clean GaAs(001)-c(4×4)β, neutral O atom on As's site, 1.28 nm² cell; r2SCAN+rVV10 (remark: this method missed its lab check; includes a rearrangement of the surface); layer-8-to-layer-4 segregation energy, negative if favored -0.66 eV